First-principles data

monoclinic YIrSi [P2_1/c] by r2SCAN meta-GGA => resistivity times mean free path along worst axis 59.6 ×10⁻¹⁶ Ω m²
Ca2NiAuN [P4/mmm] by r2SCAN meta-GGA => resistivity times mean free path along worst axis 31.1 ×10⁻¹⁶ Ω m²
orthorhombic Eu4PdPt3 [Pmm2] by r2SCAN meta-GGA => resistivity times mean free path along worst axis 45.8 ×10⁻¹⁶ Ω m², spin polarisation of current -47 %
monoclinic La6Ge2PTe3 [C2/m] by r2SCAN+rVV10 => resistivity times mean free path along worst axis 58.3 ×10⁻¹⁶ Ω m²
orthorhombic Y2CuZn2 [Immm] by r2SCAN meta-GGA => resistivity times mean free path along worst axis 20.8 ×10⁻¹⁶ Ω m²
tetragonal CaPd2Ag4 [I4/mmm] by r2SCAN meta-GGA => resistivity times mean free path along worst axis 20.5 ×10⁻¹⁶ Ω m²
BaGeP [Pmma] by r2SCAN+rVV10 => resistivity times mean free path along worst axis 45.4 ×10⁻¹⁶ Ω m²
orthorhombic HfNb3 [Immm] by r2SCAN meta-GGA => resistivity times mean free path along worst axis 7.44 ×10⁻¹⁶ Ω m²
La4RuIr [Cmmm] by r2SCAN meta-GGA => resistivity times mean free path along worst axis 31.8 ×10⁻¹⁶ Ω m²
NbZnAl [Imma] by r2SCAN meta-GGA => resistivity times mean free path along worst axis 58.3 ×10⁻¹⁶ Ω m²
monoclinic Ti2Nb4C3P3 [C2/c] by r2SCAN meta-GGA => resistivity times mean free path along worst axis 21.0 ×10⁻¹⁶ Ω m²
orthorhombic Hf3C2 [Fddd] by r2SCAN meta-GGA => resistivity times mean free path along worst axis 37.7 ×10⁻¹⁶ Ω m²
hexagonal Ca(BF4)3 [P6_3/m] by r2SCAN meta-GGA => resistivity times mean free path along worst axis 645 ×10⁻¹⁶ Ω m², spin polarisation of current -100 %
LaMnCoC2 [I-4m2] by r2SCAN meta-GGA => resistivity times mean free path along worst axis 45.1 ×10⁻¹⁶ Ω m²
monoclinic HfTi4Os [C2/m] by r2SCAN meta-GGA => resistivity times mean free path along worst axis 23.9 ×10⁻¹⁶ Ω m²
tetragonal Sr2Ag2Au4Al [I4/mmm] by r2SCAN meta-GGA => resistivity times mean free path along worst axis 15.7 ×10⁻¹⁶ Ω m²